Calculated properties

| formula | symmetry | system | functional | net magnetic moment μ [μ_B/atom] |
|---|---|---|---|---|
| Fe5Co2Ni3 | P4/mmm | - | GGA-PBE | 1.80 |
| Ba4AlFeNb2O12 | Amm2, orthorhombic | under uniaxial strain of +4.5% in the [010] direction | PBEsol+U | 0.25 |
| Nd2PdO4 | I4/mmm, tetragonal | - | DFT-LDA | 0.81 |
| Ti2Si3C3Sn2 | R3m | - | LAK | 0.08 |